Within rev-vdW-DF2, an ordered monolayer of the alcohol C18H38O (R-OH → RO* + ½ H2, R = octadecyl) on bare Cu(111) (5.21 molecules per nm², 2 per cell) (remark: not checked against measurements) is found to have a SAM formation energy per molecule vs the unfunctionalized surface and gas-phase precursor (negative if exothermic) of -1.54 eV, an energy change per unit area on reaction of the gas with the uncoated surface (negative if energy is released) of -8.0 eV/nm² and a work function of the surface without the monolayer of 5.07 eV.